First-principles data

| Formula | Symmetry | Case | Functional | Absolute value of the Seebeck coefficient S at p = 10¹⁸ cm⁻³ (p-type, same model) [uV/K] | m*_DOS,h (HSE06 bands) [m_0] |
|---|---|---|---|---|---|
| r-BN | R3m | carriers: holes | PBEsol, with HSE06's band energies | 650 | 6.10 |